{"formula": "amorphous InGaZnO4 generated with a cooling rate of 270 K/ps", "case": "O atom (neighbours Ga at 1.89 Å (which has 4 O), Zn at 1.99 Å (4 O), Zn at 2.02 Å (4 O), Ga at 2.08 Å (5 O)), quenched structure 8, no defects, broadening of 1 eV, energy axis shifted so the ZnO peak matches experiment", "xc": "LAK with a full core hole on r2SCAN geometries", "remark": "such values missed their lab check; a learned potential made the glass", "O K-edge absorption onset at a cross section of 0.25 Mb [eV]": 532.51, "centre of gravity of the oxygen K-edge X-ray absorption spectrum over 528–548 eV [eV]": 538.92, "energy position of peak 1 of 3 in the O K-edge X-ray absorption near-edge structure [eV]": 534.9, "O K-edge XAS peak position (peak 2 of 3) [eV]": 537.8, "O K-edge absorption peak energy (3rd of 3 peaks) [eV]": 541.0}
{"formula": "zinc-blende GaAs", "sg": "F-43m", "case": "Te on As's site next to interstitial H, charge 0, atom: Te with 4 Ga at 2.64 to 3.20 Å, part of the defect", "xc": "HSE06 ΔSCF on r2SCAN geometries", "remark": "such values missed their lab check, which had only other elements; one k-point can split like atoms by about 0.3 eV", "Te 3d binding energy minus that of tellurium substituting for arsenic in charge state +1 [eV]": -0.65}
{"formula": "monoclinic ZrO2", "sg": "P21/c", "case": "Sc-on-Zr substitution paired with a Sc-on-Zr substitution, q = 0", "xc": "r2SCAN", "Bader charge on a single O atom at 0.6 Å from the defect centre [e]": -0.70, "Bader charge on a single O atom at 1.8 Å from the defect centre [e]": -0.76, "Bader charge on a single O atom at 2.4 Å from the defect centre [e]": -1.30, "Bader charge on a single O atom at 2.5 Å from the defect centre [e]": -1.34, "Bader charge on a single O atom at 2.8 Å from the defect centre [e]": -1.37, "Bader charge on a single O atom at 2.9 Å from the defect centre [e]": -1.31}
{"formula": "Fe_Ga defect near the interface of SiO2 with the polar faces of GaN", "case": "3.2 Å from the SiO2/Ga-face GaN(0001) interface (interface 1), on the GaN side", "xc": "HSE06", "remark": "one site in one model; shallow levels aren't counted", "charge state with minimum formation energy at the GaN VBM [e]": 0.00, "q (EF at GaN CBM) [e]": -1}
{"formula": "α-AlF3(01-12) with one added AlF3 unit", "case": "reaction Al* + F* + NH3(g) → Al(NH2)* + HF(g) at the added Al atom (originally bonded to 5 F), 1.92 nm² cell", "xc": "r2SCAN+rVV10", "remark": "not checked against measurements", "reaction energy for uptake of the ligand [eV]": 0.37}
{"formula": "zinc-blende GaSb", "sg": "F-43m", "case": "K on Ga's site", "xc": "r2SCAN+rVV10 with HSE06 band edges", "remark": "an unsure finite-size correction; spin-orbit coupling matters here, and is left out; a charge may not be stable", "(-/2-) thermodynamic transition level above the valence band edge [eV]": 0.45, "(-/2-) thermodynamic transition level below the conduction band edge [eV]": 0.43}
{"formula": "hexagonal Ti2AlC", "sg": "P63/mmc", "case": "MAX phase, uniaxial tension along [2-1-10], all other stress components relaxed", "xc": "r2SCAN", "relative change in volume ΔV/V0 under 1% tensile strain [%]": 0.7, "relative change in volume ΔV/V0 under 2.5% tensile strain [%]": 1.6, "relative change in volume ΔV/V0 under 5% tensile strain [%]": 3.2, "relative change in volume ΔV/V0 under 7.5% tensile strain [%]": 4.8, "relative change in volume ΔV/V0 under 10% tensile strain [%]": 6.4, "relative change in volume ΔV/V0 under 12.5% tensile strain [%]": 7.8}
{"formula": "hydroxylated rutile SnO2(110), with 4.7 terminal OH and 4.7 bridging OH per nm²", "case": "ordered monolayer of the aminosilane C10H17NSi (O-H* + R-SiMe2(NMe2) → O-SiMe2R* + HNMe2, R = phenyl), 1-molecule cell, 2.33 molecules/nm²", "xc": "rev-vdW-DF2", "remark": "this kind of calculation missed its lab check; sensitive to the slab's thickness", "SAM thickness (uncoated surface's top atom to molecules' top atom, H atoms excluded) [Å]": 4.8}
{"formula": "clean Pt(111) surface", "case": "C atom (in C9H15Pt; bonded to 3 H and Pt; 5.7 Å above the adsorbate-free surface's top heavy atom) of the adsorbed product of the step Pt(MeCp)Me3 → C9H15Pt* + H* (Pt(MeCp)Me3 dissociates at a C-H bond of the ring's methyl), adsorption density 0.94 nm⁻²", "xc": "r2SCAN ΔSCF on r2SCAN+rVV10 geometries", "remark": "not checked against measurements; the program warned about the relaxation's electronic state; the product may have lower forms; a charge-transfer final state, so the main line may lie higher", "C 1s BE shift (adsorbate-free surface WF added, ref. C bonded to 3 H and Pt in MeCpPtMe3 gas) [eV]": 0.34, "final-state (screening) part of the C 1s shift (relative to C bonded to 3 H and Pt in gaseous Pt(MeCp)Me3, after adding the adsorbate-free surface's work function) [eV]": -1.85}
{"formula": "hexagonal MoC", "sg": "P-6m2", "case": "Zr solute, rich limits from the elemental reference phases or the onset of spontaneous vacancy formation, neglecting secondary compound phases", "xc": "optB86b-vdW on r2SCAN geometries", "remark": "the same calculation in r2SCAN missed its lab check", "equilibrium activation energy for diffusion by the Mo vacancy mechanism, relative to its most stable site (Mo-rich limit) [eV]": 8.69, "equilibrium activation energy Q for diffusion via Mo vacancies in the C-rich limit, measured from its lowest-energy site [eV]": 8.24}
{"formula": "gas-phase oxidative addition of CH4 to Pt(PF3)3 to form PtH(CH3)(PF3)3", "xc": "ωB97X-D3(BJ)", "remark": "the path may end in a higher isomer of the product", "reaction entropy ΔSr (298 K, 1 bar) [J/(mol K)]": -142.2, "zero-point vibrational energy contribution to the heat of reaction [kJ mol⁻¹]": 2.0}
{"formula": "amorphous In-Ga-Zn oxide (In:Ga:Zn = 4:1:1)", "case": "O atom (of a hydroxyl; neighbours In at 2.14 Å (which has 5 O), In at 2.30 Å (5 O), In at 2.34 Å (5 O); H at 0.991 Å; 0.99 Å from the defect) at an O vacancy holding two H (charge +2; as one H on metal and a hydroxyl; the missing O was bonded to 4 In; nearest metals In at 2.1 Å, In at 2.3 Å, In at 2.5 Å, In at 2.6 Å and Ga at 3.3 Å)", "xc": "LAK on r2SCAN geometries", "remark": "such values missed their lab check; a learned potential made the glass", "¹⁷O quadrupole coupling constant (C_Q) [MHz]": -5.36, "electric-field-gradient (EFG) asymmetry η": 0.38}
{"formula": "SrF2(111)", "case": "reaction Sr* + 2 F* + 2 CH3COOH(g) → Sr vacancy + Sr(CH3COO)2(g) + 2 HF(g) at a top Sr atom (originally bonded to 7 F), 1.29 nm² cell", "xc": "ωB97M-V//r2SCAN+rVV10", "remark": "r2SCAN+rVV10 missed its lab check on which materials etch", "overall energy of reaction per atom etched [eV]": 6.06}
{"formula": "Pd-for-Ti substitution in amorphous Ti35Al15N50", "case": "mean of the per-site values", "xc": "PBEsol on r2SCAN geometries", "remark": "not checked against measurements; a learned potential made the glass; some hops differ from the host atom's; only 1 site gave a value; sites were chosen for an easy hop of the host's atom", "binding energy to a neighboring Ti vacancy (positive = attractive) [eV]": -0.26, "activation energy of the vacancy hop relative to that of Ti itself (difference in barriers minus vacancy binding) [eV]": 0.09}
{"formula": "gas-phase ion-pair formation e⁻ + ZrCl(NMe2) → ZrCl⁻ + NMe2⁺ (rearranged) + e⁻", "xc": "ωB97M-V//ωB97X-D3(BJ)", "remark": "not checked against measurements; a ground state's spin is unsure", "thermodynamic threshold (T = 0 K) [eV]": 8.59}
{"formula": "single C adatom on the Rh(100) surface", "xc": "transition-state theory on PBEsol with r2SCAN+rVV10's prefactor", "remark": "the same calculation in r2SCAN+rVV10 missed its lab check on barriers", "per-path rate constant for hopping in the lowest-barrier direction at 25 °C [s⁻¹]": 4.2e-15, "per-path rate constant for hopping in the lowest-barrier direction at 100 °C [s⁻¹]": 1.2e-09, "per-path rate constant for hopping in the lowest-barrier direction at 250 °C [s⁻¹]": 0.0021, "per-path rate constant for hopping in the lowest-barrier direction at 400 °C [s⁻¹]": 6.0}
{"formula": "GaP", "case": "Zn-on-Ga substitution paired with H in an interstitial position, charge -1, spin 1/2, about Cs symmetry, nucleus: H with 1 P at 1.51 Å, part of the defect, 4.08 Å from the atom with the most spin", "xc": "r2SCAN on HSE06 geometries", "remark": "this charge is never the stable one", "isotropic ¹H HFCC a_iso [MHz]": 425, "¹H dipolar hyperfine coupling T (A∥ = a_iso + 2T) [MHz]": 0.96, "integrated spin magnetization in the atom's Voronoi volume [electrons]": 0.204}
{"formula": "cubic C", "sg": "Fd-3m", "case": "Cu in an interstitial position, q = -2, 1 unpaired spin, without phonon-carrier scattering", "xc": "r2SCAN + T-matrix and Boltzmann transport", "remark": "this method missed its lab check on dopants that give free carriers; leaves out scattering by the defect's spin or reorientation; rough, as it's largely extrapolated to long waves", "κL at 300 K with 1 × 10²¹ defects/cm³ [W m⁻¹ K⁻¹]": 90.4}
{"formula": "Si-N bond-breaking reaction in wet etching of silicon nitride by aqueous F⁻ (cluster model SiF3-NHSi(OH)3)", "case": "with 3 extra explicit water molecules and 1 M etchant, via an associative route other than the lowest route identified", "xc": "r2SCAN-D4/SMD//B3LYP-D4", "remark": "this method missed its lab check; ωB97M-V's Si-N barriers are far below those from measured etch rates", "ΔG‡ at 25 °C (maximum rise in G from the reactants or any prior minimum) [kJ mol⁻¹]": 60.1}
{"formula": "amorphous hydrogenated silicon carbonitride (a-SiCN:H) containing 21 at.% hydrogen (Si46N32C26H28 model)", "case": "reaction Si-N + H2 → Si-H + H-N of one molecule with one Si-N bond, at one 1.84 Å bond picked for a low product, with the attacked Si bonded to 1 N and 3 C, and the leaving N to 3 Si at angles of 84° and 132° to the bond", "xc": "rev-vdW-DF2 on r2SCAN+rVV10 geometries", "remark": "the same calculation in r2SCAN+rVV10 missed its lab check on reaction energies; the glass is a bond-switching model; this glass's gap and easiest reactions may be those of defects", "energy of the product minus that of the free molecule plus the empty glass [eV]": -0.73}
{"formula": "amorphous Ga-Zn oxide (Ga:Zn = 1:2)", "case": "O atom (bonded to 1 Ga and 2 Zn; to 2 Ga and 2 Zn without the defect; 3.95 Å from the defect) at interstitial H (charge +1; as a hydroxyl; nearest metals Zn at 2.4 Å, Zn at 2.5 Å, Zn at 2.6 Å, Zn at 3.2 Å and Zn at 3.2 Å)", "xc": "r2SCAN", "remark": "not checked against measurements; a learned potential made the glass; without the cell's charged background, about 0.2 eV higher per unit of positive charge; with the core hole its sign may differ", "O 1s BE shift (initial state only) vs. mean O BE of the defect-free film [eV]": -0.10, "initial-state contribution to the O 1s binding energy shift, referenced to the same atom with no defect present [eV]": -0.05}
{"formula": "surface reaction SiH3Cl* → SiH2Cl* + H* over NiSi(111) (Ni/Si termination) at an iPr-amd coverage of 1.3 per nm²", "case": "1.54 nm² cell, iPr-amd: N,N'-diisopropylacetamidinate", "xc": "RPBE//rev-vdW-DF2", "remark": "an adsorbed state may be short-lived; getting through the layer probably has a higher barrier; no saddle, as the path falls straight to the products; the reactant is unbound in this method, so this means little", "activation energy along the proposed path, from the adsorbed reactant [eV]": 1.01}
{"formula": "AlN:C (P63mc, [C] = 3.0×10²¹ cm⁻³, 6.25% of Al sites)", "case": "neutral dopant superlattice, lattice fixed at the undoped r2SCAN value, Cs site, without SOC", "xc": "LAK on r2SCAN geometries", "remark": "not checked against measurements", "projection of the CBM state onto C [%]": 6.6, "Ec(minority spin) − Ec(majority spin) [eV]": 0.167}
{"formula": "one Cd atom on free-standing pristine monolayer 1T-SnS2", "xc": "HSE06+rVV10 on r2SCAN+rVV10 geometries", "remark": "not checked against measurements; a lower state that displaces an atom of the sheet isn't counted", "out-of-plane migration barrier through the layer, starting at the deepest site [eV]": 2.29}